O-site N with added H close to the a-Al<sub>2</sub>O<sub>3</sub>/a-InGa<sub>3</sub>Zn<sub>2</sub>O<sub>8</sub> interface, a-InGa<sub>3</sub>Zn<sub>2</sub>O<sub>8</sub> side of interface 1, d = 0.2 Å / HSE06 (remark: one site in one model; a metastable level; the glass itself may hold the carrier; the passivant doesn't stay bonded at the defect; a nearby site is lower; a lower state of another sort isn't counted; includes a wider rearrangement of the stack; its depth differs with its charge; this method missed its lab check) / (+3/+2) charge transition level above the a-InGa<sub>3</sub>Zn<sub>2</sub>O<sub>8</sub> VBM 2.27 eV
extra O atom at an interstitial site near the amorphous HfO<sub>2</sub>/amorphous InGa<sub>3</sub>Zn<sub>2</sub>O<sub>8</sub> interface, charge-dependent bonding (+2: 1 Hf + 2 O, -2: 4 Hf), 3.1 Å within a-HfO<sub>2</sub> from interface 1 / TASK (remark: one site in one model; the defect moves or rebonds away from this site; the same calculation in HSE06 missed its lab check) / (+1/0) charge transition level above the a-InGa<sub>3</sub>Zn<sub>2</sub>O<sub>8</sub> VBM 1.00 eV